Simulation summary

[r2SCAN+SOC] TaMo8 in I4/mmm, (1 1 0) face, 13.3 Å film: work function = 4.53 eV
[LDA] LaRu2GeP in I4mm, (100) surface, 4.1 Å film: work function = 4.39 eV
[MS-PBEl] MgPtAgGa in F-43m, (110) surface, 4.5 Å film: work function = 3.67 eV
[HSE06] Ca2Pt2In in C2/c, (1 0 0) face, 19.3 Å film: work function = 3.30 eV
[vdW-DF-cx] AuCu2Zn, (100) surface slab, about 8 Å thick, with Ag for the outermost Au: work function = 4.14 eV
[PBEsol+D3] Ag3Sn, (0001) surface slab, about 7 Å thick: work function = 4.56 eV
[PBEsol] Ti2PtNi2, (100) surface slab, about 10 Å thick (on the ordered crystal's own axes): work function = 3.99 eV
[HSE03] TiPd3Zn2 in P4/mmm, (101) surface, 11.0 Å film: work function = 4.17 eV
[vdW-DF3-opt1] Y3PtAu2In3 in P-62m, (10-10) surface, 6.6 Å film: work function = 3.53 eV
[r2SCAN+D3(BJ)] IrNiSe4 in C2/m, 2D slab, 1 layer: work function = 5.41 eV
[MVS] CaPtAs in P-6m2, (11-20) face, 6.3 Å film: work function = 4.09 eV
[r²SCAN] Hf2ZrN in Pnna, (1 1 0) face, 9.4 Å film: work function = 3.28 eV